Calculated properties

HSE06 + spin-orbit coupling predicts that monoclinic Sr$_{2}$GaGeN (P2$_{1}$/m) has a ratio of electrical conductivity to relaxation time at room temperature without doping of 0.00023 ×10¹⁸ per Ω m s, a ratio of electrical conductivity to relaxation time at 600 K without doping of 0.081 ×10¹⁸ per Ω m s and a ratio of electrical conductivity to relaxation time at 900 K without doping of 0.71 ×10¹⁸ per Ω m s.